At the PBE level, trigonal Y3Sc2InN6 (P3m1) shows a directional harmonic mean hole mass ⟨1/m_h*⟩⁻¹ of 0.579 m0.

At the r2SCAN level, monoclinic SnSi2Ge3 (Cm) (Cm order) shows a directional harmonic mean hole mass ⟨1/m_h*⟩⁻¹ of 0.110 m0 and a ΔE relative to the Imm2 configuration of 16.33 meV atom⁻¹.

At the LDA level, AgH4InO4 (P2/m) (remark: doubtful: the gap is so narrow that the bands may be inverted) shows a directional harmonic mean hole mass ⟨1/m_h*⟩⁻¹ of 2.550 m0.

According to PBE, TiSiO4 (Cmmm) has a directional harmonic mean hole mass ⟨1/m_h*⟩⁻¹ of 1.830 m0, a Voigt–Reuss–Hill shear modulus of 140.8 GPa, a polycrystalline Young's modulus (Hill) of 351.9 GPa, a ν (Hill average) of 0.249 and a speed of sound (longitudinal, polycrystalline) of 10.10 km/s.